First-principles data

[PET-MAD-S 1.6 (machine-learned potential)] SrHgIn2Ge [I4mm], -1.6% (110) biaxial strain: lowest optical phonon at the zone centre (negative if imaginary) = 30.55 cm⁻¹